Computed values

[r2SCAN] monoclinic Ca5Y (space group Cm): energy of formation = 0.05 eV per atom
[r2SCAN] orthorhombic CoSnTb (space group Pnma): mean Bader charge (Tb) = 1.45 e, mean Bader charge (Co) = -0.55 e, mean Bader charge (Sn) = -0.90 e
[r2SCAN] orthorhombic In3Y2 (space group Fdd2): permittivity at 633 nm (ε1) = -2.2, permittivity at 633 nm (ε2) = 20
[r2SCAN] orthorhombic Ge6Ho2Ni (space group Amm2): volume = 18.8 Å³ per atom
[r2SCAN] orthorhombic C4La2Ru (space group Ibam): absorption of a small sphere in water (400 to 700 nm) = 14 μm²/μm³, absorption of a small sphere in water (700 to 1350 nm) = 5.7 μm²/μm³
[r2SCAN] tetragonal CrFeRh (space group I4mm): net moment = 0.00 μB per atom
[r2SCAN+rVV10] orthorhombic AgK2LiTe2 (space group Ibam): mean electron mass = 0.24 electron masses
[HSE06] monoclinic GaKTe2 (space group C2/c): calculated least direct gap = 2.12 eV, calculated band gap with spin-orbit coupling = 1.90 eV, calculated least direct gap with spin-orbit coupling = 1.90 eV
[r2SCAN] Gd2Fe12P7 (space group Pm): elastic constant (C11) = 216 GPa, elastic constant (C12) = 106 GPa, elastic constant (C13) = 70.7 GPa, elastic constant (C22) = 193 GPa, elastic constant (C23) = 63.8 GPa, elastic constant (C33) = 219 GPa
[r2SCAN] Y2NiPt4Si3 (space group P-4m2): width of hyperbolic range = 0.00 eV, mean interband ε2 from 800 to 2500 nm = 32
[r2SCAN] triclinic BaCuF8Zn2 (space group P-1): site moments (Cu) = 0.78 μB
[r2SCAN] orthorhombic Al6W (space group Cmcm): interband ε2 (0.5 eV) = 33, interband ε2 (0.75 eV) = 31, interband ε2 (1 eV) = 29, interband ε2 (1.25 eV) = 20, interband ε2 (1.5 eV) = 19, interband ε2 (2 eV) = 27
[r2SCAN+rVV10] trigonal F6H8N2Ti (space group P-3m1): energy above hull = 15 meV/atom, cohesive energy = 4.08 eV/atom, density = 2.43 g/cm³
[r2SCAN+rVV10] CrSeS (space group P-6m2): mean Bader basin volume (Cr) = 9.5 Å³, mean Bader basin volume (Se) = 24.1 Å³, mean Bader basin volume (S) = 22.3 Å³
[r2SCAN with spin–orbit coupling] tetragonal HfMnRh4Zn2 (space group P4/mmm): magnetic anisotropy constant = 0.80 MJ/m³, magnetic anisotropy energy = 0.57 meV per magnetic atom
[r2SCAN] tetragonal MgPt2Sc2 (space group P4/mbm): field gradient Vzz (Sc) = 2.97 ×10²¹ V/m², field gradient's asymmetry (Sc) = 0.17, quadrupole coupling size (Sc) = 15.8 MHz, highest NQR line (Sc) = 3.38 MHz, field gradient Vzz (Mg) = 2.10 ×10²¹ V/m², field gradient's asymmetry (Mg) = 0.00